Computed values

Compound	Symmetry	Method	Result
InAl5N6	P31m	PET-OMAD-S (machine-learned potential)	elastic stiffness constant C44 93.08 GPa; VRH Poisson's ratio 0.265; empirical Vickers hardness estimate 15.63 GPa; polycrystalline longitudinal elastic wave velocity v_l 8.858 km/s; transverse elastic wave velocity in the polycrystal 5.008 km/s; Debye temperature from elastic constants 741.4 K
W₃NbC₂Si₂	No. 156	PET-OMat-S (machine-learned potential)	elastic stiffness constant C44 154.4 GPa; VRH Poisson's ratio 0.301; polycrystalline longitudinal elastic wave velocity v_l 5.642 km/s; transverse elastic wave velocity in the polycrystal 3.009 km/s; Debye temperature from elastic constants 423.0 K